Crystal, Space group, Case, Functional, Remark, ⁹¹Zr Fermi contact term A_iso [MHz]
HZO (HfZrO4), No. 7, "Y-Ti pair (Y_Hf–Ti_Hf), polar orthorhombic phase, Hf and Zr in alternate (001) planes, charge 0, spin 1/2, about C1 symmetry, nucleus: Zr with 7 O at 2.03 to 2.25 Å, 3.18 Å from the atom with the most spin", PBEsol on HSE06 geometries, "hardly checked against measurements for such a metal; a lower, rearranged state exists; the isotropic part is numerically unsure by about 3 MHz; the isotropic part lacks core polarization", 2.72
monoclinic zirconia, -, "H-Ta pair (H_i–Ta_Zr), charge +1, spin 1/2, about C1 symmetry, nucleus: Zr with 7 O at 2.05 to 2.25 Å, 3.4 Å from the atom with the most spin", HSE06 hybrid DFT, hardly checked against measurements for such a metal; this charge is never the stable one; the isotropic part is numerically unsure by about 3 MHz; the isotropic part lacks core polarization, -12.6
ZrSiO4, I41/amd, "P on Si's site, charge 0, spin 1/2, about Cs symmetry, nucleus: Zr with 8 O at 2.19 to 2.33 Å, with the most spin", DD-PBE0 on HSE06 geometries, "hardly checked against measurements for such a metal; this charge is never the stable one; much of the isotropic part may be the PAW potential's error; the isotropic part is numerically unsure by about 3 MHz; the orbital term is left out, and may be large; the isotropic part lacks core polarization", 182